Calculated properties

At the r2SCAN+rVV10 shifted to the HSE06 gap level, K3La2SmS6 [C2/m] shows a refractive index at 589 nm (perpendicular to the ab plane) of 2.15, a refractive index at 589 nm (along a) of 2.30 and a refractive index at 589 nm (along b) of 2.30.
At the r²SCAN level, Th2RuPt3Si4 [P-4m2] shows a mean Bader basin volume (Th) of 20.7 Å³, a mean Bader basin volume (Ru) of 18.5 Å³, a mean Bader basin volume (Pt) of 23.0 Å³ and a mean Bader basin volume (Si) of 11.9 Å³.